Ti₄Fe₃Pd₄Sn₄ (space group P4̄3m, #215), double counting: fixed, bands: r2scan, kelvin: 600 by r2SCAN+DMFT at 600 K with a fixed double counting => spectral weight on magnetic ions normalised to the total at the poorer edge of the DMFT energy gap, assigned 0 if there is no gap or a broad band sets it 0.00 %
Mn₁₁Pb₂As₆ (space group P3̄m1, #164), double counting: fixed, kelvin: 600 by r2SCAN+DMFT at 600 K with a fixed double counting => spectral weight on magnetic ions normalised to the total at the poorer edge of the DMFT energy gap, assigned 0 if there is no gap or a broad band sets it 0.00 %